crystal, symmetry, method, result
CdCuSi, F-43m, SCAN+rVV10, volume 17.2 Å³/atom
trigonal MgHgTe2, P3m1, DFT-PBEsol, calculated band gap 0.20 eV